At the r2SCAN+rVV10 level, RbErSbF₇ (P1̄) shows a density ρ of 5.34 g cm⁻³. According to r²SCAN, SrCdO2 (I41/amd) has a modulus of rigidity (G) of 55 GPa and an elastic modulus (E) of 142 GPa. According to BSE on r2SCAN, (NOF₂)(BF₄) (P1) has a linear dichroism in O K-edge XAS of 15.16 Mb and a redshift of the first oxygen K-edge peak from the conduction band onset by the Bethe-Salpeter equation of 7.2 eV. At the phonons alone in PBEsol, with the spins held in order, at 300 K level, Fe3Co9Si3B (I4mm) shows a resistivity due to electron-phonon scattering at 300 K of 14.33 μΩ-cm and an electron MFP for e-ph scattering ℓ_e-ph(300 K) of 10.0 nm.